First-principles data

We ran mBEEF on SrCaRu$_2$Pb$_4$O$_{12}$ in P$\bar{1}$ (remark: doubtful: it includes the strain energy of another functional's geometry) and found that its excess enthalpy over a mechanical mixture of P21/c SrRuPb$_2$O$_6$ and P21/c CaRuPb$_2$O$_6$ is 5.568 meV atom⁻¹.